Calculated properties

low-density amorphous InGaZnO4 (5.24 g/cm³), Ga atom (bonded to 5 O; 2.85 Å from the defect) at an O vacancy holding two H (charge +2; as one H on metal and a hydroxyl; the missing O was bonded to 2 Ga and 2 Zn; nearest metals Ga at 1.8 Å, Ga at 1.9 Å, Zn at 2.6 Å, Zn at 3.4 Å and Zn at 3.6 Å)
functional: LAK on r2SCAN geometries
remark: such values missed their lab check; a learned potential made the glass; includes a lasting rearrangement of the glass; the sign means little, as η is near 1
⁷¹Ga quadrupole coupling constant (C_Q): 21.6 MHz

amorphous Ga-Zn oxide (Ga:Zn = 1:2), Ga atom (bonded to 4 O at 1.78 to 1.97 Å), defect-free, quenched sample 2
functional: r²SCAN
remark: such values missed their lab check; a learned potential made the glass; the sign means little, as η is near 1
⁷¹Ga quadrupole coupling constant (C_Q): 27.0 MHz
quadrupolar asymmetry: 0.95

amorphous indium gallium zinc oxide with an atomic ratio of In:Ga:Zn = 2:1:2, Ga atom (with a share of the trapped electrons; neighbours O at 1.88, 1.90 and 1.96 Å; nearest metal In at 2.73 Å; 1.24 Å from the defect) at an O vacancy (charge 0; the missing O was bonded to 1 In and 2 Ga; nearest metals Ga at 1.2 Å, In at 1.9 Å, Ga at 2.1 Å, Ga at 3.3 Å and Zn at 3.4 Å)
functional: LAK on r2SCAN geometries
remark: such values missed their lab check; a learned potential made the glass; it may ionize in a larger cell
⁷¹Ga quadrupole coupling constant (C_Q): -24.9 MHz
quadrupolar asymmetry: 0.66

amorphous form of Ga2O3, Ga atom (bonded to 4 O at 1.80 to 1.90 Å), quenched sample no. 1, free of defects
functional: r²SCAN
remark: such values missed their lab check; a learned potential made the glass; the sign means little, as η is near 1
⁷¹Ga quadrupole coupling constant (C_Q): 20.4 MHz
quadrupolar asymmetry: 0.96

non-crystalline Ga-Zn oxide of metal composition Ga:Zn = 1:5, Ga atom (bonded to 4 O; 4.00 Å from the defect) at an O vacancy holding one H (charge +1; as H on metal; the missing O was bonded to 1 Ga and 2 Zn; nearest metals Ga at 1.9 Å, Zn at 2.0 Å, Zn at 2.6 Å, Zn at 2.8 Å and Zn at 2.9 Å)
functional: HSE06 on r2SCAN geometries
remark: such values missed their lab check; a learned potential made the glass; includes a lasting rearrangement of the glass
⁷¹Ga quadrupole coupling constant (C_Q): -20.2 MHz

amorphous indium gallium zinc oxide with an atomic ratio of In:Ga:Zn = 10:1:1, Ga atom (bonded to 5 O at 1.87 to 2.06 Å), quenched sample no. 3, free of defects
functional: HSE06 on r2SCAN geometries
remark: such values missed their lab check; a learned potential made the glass
⁷¹Ga quadrupole coupling constant (C_Q): 9.2 MHz

amorphous In-Ga oxide (In:Ga = 1:1), Ga atom (bonded to 5 O; 3.84 Å from the defect) at an O vacancy (charge +2; the missing O was bonded to 3 In and 1 Ga; nearest metals In at 2.2 Å, Ga at 2.3 Å, In at 2.5 Å, In at 2.6 Å and Ga at 3.8 Å)
functional: HSE06 on r2SCAN geometries
remark: such values missed their lab check; a learned potential made the glass
⁷¹Ga quadrupole coupling constant (C_Q): 23.2 MHz

amorphous indium gallium zinc oxide with an atomic ratio of In:Ga:Zn = 1:2:1, Ga atom (with a share of the trapped electrons; neighbours O at 1.90, 1.90 and 1.91 Å; nearest metal In at 2.68 Å; 1.75 Å from the defect) at an O vacancy holding one H (charge -1; as H on metal; the missing O was bonded to 1 In and 2 Ga; nearest metals In at 1.6 Å, Ga at 1.7 Å, Ga at 2.0 Å, Zn at 3.4 Å and In at 3.8 Å)
functional: HSE06 on r2SCAN geometries
remark: such values missed their lab check; a learned potential made the glass; metals trap two of the electrons, and in HSE06 such forms are almost never as stable as charge +1; the sign means little, as η is near 1
⁷¹Ga quadrupole coupling constant (C_Q): 9.2 MHz
quadrupolar asymmetry: 0.78

amorphous indium gallium zinc oxide with an atomic ratio of In:Ga:Zn = 3:2:1, Ga atom (bonded to 5 O at 1.84 to 2.11 Å), quenched sample no. 1, free of defects
functional: LAK on r2SCAN geometries
remark: such values missed their lab check; a learned potential made the glass
⁷¹Ga quadrupole coupling constant (C_Q): 20.6 MHz

amorphous indium gallium zinc oxide with an atomic ratio of In:Ga:Zn = 1:3:6, Ga atom (bonded to 4 O; 3.69 Å from the defect) at an O vacancy holding one H (charge +1; as H on metal; the missing O was bonded to 1 Ga and 2 Zn; nearest metals Ga at 1.8 Å, Zn at 1.9 Å, Zn at 2.3 Å, Zn at 2.6 Å and Ga at 3.3 Å)
functional: LAK on r2SCAN geometries
remark: such values missed their lab check; a learned potential made the glass
⁷¹Ga quadrupole coupling constant (C_Q): -7.4 MHz

non-crystalline Ga-Zn oxide of metal composition Ga:Zn = 2:1, Ga atom (bonded to 4 O at 1.81 to 1.91 Å), quenched sample no. 1, free of defects
functional: HSE06 on r2SCAN geometries
remark: such values missed their lab check; a learned potential made the glass
⁷¹Ga quadrupole coupling constant (C_Q): -20.1 MHz

amorphous indium gallium zinc oxide with an atomic ratio of In:Ga:Zn = 2:2:1, Ga atom (bonded to 5 O; 3.23 Å from the defect) at interstitial H (charge +1; as a hydroxyl; nearest metals Zn at 2.3 Å, Zn at 2.5 Å, In at 2.7 Å, Ga at 2.9 Å and Ga at 3.0 Å)
functional: LAK on r2SCAN geometries
remark: such values missed their lab check; a learned potential made the glass; includes a lasting rearrangement of the glass
⁷¹Ga quadrupole coupling constant (C_Q): 11.1 MHz

non-crystalline Ga-Zn oxide of metal composition Ga:Zn = 1:1, Ga atom (bonded to 5 O; to 4 O without the defect; 3.72 Å from the defect) at interstitial H (charge -1; as H on metal; nearest metals Zn at 1.6 Å, Ga at 2.2 Å, Ga at 2.4 Å, Ga at 2.9 Å and Ga at 3.0 Å)
functional: LAK on r2SCAN geometries
remark: such values missed their lab check; a learned potential made the glass; usually not the lowest form at this charge
⁷¹Ga quadrupole coupling constant (C_Q): -10.9 MHz

amorphous In-Ga-Zn oxide (In:Ga:Zn = 1:4:1), Ga atom (bonded to 5 O; 3.09 Å from the defect) at an O vacancy holding one H (charge -1; as H on metal; the missing O was bonded to 1 In and 2 Ga; nearest metals Ga at 1.7 Å, In at 1.8 Å, Ga at 2.3 Å, Ga at 3.2 Å and Ga at 3.3 Å)
functional: LAK on r2SCAN geometries
remark: such values missed their lab check; a learned potential made the glass; metals trap two of the electrons, and in HSE06 such forms are almost never as stable as charge +1
⁷¹Ga quadrupole coupling constant (C_Q): -18.8 MHz

amorphous indium gallium zinc oxide with an atomic ratio of In:Ga:Zn = 1:1:2, Ga atom (bonded to 4 O at 1.78 to 1.90 Å), quenched sample no. 1, free of defects
functional: HSE06 on r2SCAN geometries
remark: such values missed their lab check; a learned potential made the glass
⁷¹Ga quadrupole coupling constant (C_Q): -23.8 MHz

amorphous indium gallium zinc oxide with an atomic ratio of In:Ga:Zn = 1:3:2, Ga atom (bonded to 4 O; 2.43 Å from the defect) at interstitial H (charge +1; as a hydroxyl; nearest metals Zn at 2.4 Å, Ga at 2.4 Å, In at 2.7 Å, Zn at 3.1 Å and In at 3.1 Å)
functional: LAK on r2SCAN geometries
remark: such values missed their lab check; a learned potential made the glass
⁷¹Ga quadrupole coupling constant (C_Q): -15.6 MHz